Simulation summary

* Eu2IrH5 [I4mm]: r2SCAN volume 13.2 Å³/atom
* 3R-calcium disilicide [R-3m]: r²SCAN+rVV10 magnetic moment 0.00 μB/atom
* HgCdTe2 [R32]: HSE06 calculated least direct gap 0.65 eV
* V2Be2CN2 [P-3m1]: r²SCAN+rVV10 calculated band gap 0.00 eV
* Na3LiSiO4 [P1]: a learned potential, on a structure that the potential relaxed and DFT didn't volume by a learned potential, on a structure that it relaxed and DFT didn't 12.50 Å³ per atom, formation energy by a learned potential, on a structure that it relaxed and DFT didn't -2.391 eV per atom, energy above rivals by a learned potential, on a structure that it relaxed and DFT didn't 74 meV per atom
* Cs10Cu9Cl20 [P-1]: r2SCAN volume 34.1 Å³/atom
* CePdIn [P-62m]: PBE bulk modulus 79 GPa
* CoNi3Be4 [Im-3m]: PBE magnetic moment 0.00 μB/atom
* Ta3Re2Ge3C [P63/mcm]: r2SCAN volume 14.3 Å³/atom
* (ICl3O)(Cl2) [Cm]: r²SCAN+D4 volume 29.0 Å³/atom
* SrHg3F8 [Pm-3m]: PBE0 calculated least direct gap 4.41 eV, density 7.86 g/cm³, energy above competing phases 6 meV/atom
* Pd2CuCd [P4/mmm]: r2SCAN formation energy -0.31 eV/atom
* Gd2CuAuGe2 [Cm]: r2SCAN formation energy -0.80 eV/atom
* cubic MoC [Fm-3m]: r2SCAN calculated band gap 0.00 eV [lab value: band gap 0 eV (NaCl type, a metal, no gap)]
* EuBiThO5 [P4/nmm]: r²SCAN+rVV10 (remark: the magnetic order is undecided) magnetic moment 0.75 μB/atom
* Ba2Ti2O5 [P4/mmm]: r2SCAN largest atomic moment 0.32 μB, magnetisation 0.00 T, size of the spin polarisation at Fermi level 0.0 %, lead of parallel spins over the best other order -12 meV per magnetic atom
* CoBr2·2H2O [C2/m]: r²SCAN+U+rVV10 density 3.48 g/cm³, energy above competing phases -2 meV/atom [lab value: density 3.388 g/cm³ (single crystal, 298 K, X-ray density, X-ray Weissenberg)]
* FeTiRuO6 [Cmmm]: r²SCAN+U volume 10.5 Å³/atom
* Li2YScSe4 [R-3m]: HSE06 calculated band gap 2.17 eV
* CsIr2SbAs [I4mm]: r2SCAN density 9.08 g/cm³, energy above competing phases -7 meV/atom, cohesive energy 4.56 eV/atom, states at Fermi level 0.26 per eV per atom
* MgV2O4 [Ama2]: r²SCAN+U formation energy -2.64 eV/atom
* Li7Pt2 [P-3m1]: r2SCAN density 5.75 g/cm³, energy above competing phases 14 meV/atom, cohesive energy 2.87 eV/atom, states at Fermi level 0.21 per eV per atom
* lutetium scandium oxide [Pnma]: r2SCAN density 7.48 g/cm³, energy above competing phases 43 meV/atom, cohesive energy 7.19 eV/atom
* Cs2Te5 [Cmcm]: HSEsol calculated least direct gap 0.92 eV, calculated band gap with spin-orbit coupling 0.82 eV, density 5.24 g/cm³, energy above competing phases -9 meV/atom
* Li2YbSn [Fm-3m]: r2SCAN volume 20.1 Å³/atom
* Mg4CdZnN4 [Cmmm]: r2SCAN magnetic moment 0.00 μB/atom
* Lu2CI2 [P-3m1]: r²SCAN+rVV10 volume 25.2 Å³/atom
* CaRuGe [P4/nmm]: r2SCAN formation energy -0.60 eV/atom
* IrGe [P63/mmc]: r2SCAN density 13.60 g/cm³, energy above competing phases 59 meV/atom, cohesive energy 5.78 eV/atom, states at Fermi level 0.34 per eV per atom
* cesium tetrabromopalladate [P4/mmm]: optB86b-vdW (remark: the crystal is unstable) energy to give off solid Br 0.51 eV per Br atom
* Ag2Mn3O8 [C2]: r²SCAN+U formation energy -1.31 eV/atom
* KCaCu2P2 [P63/mmc]: r2SCAN bulk modulus 60 GPa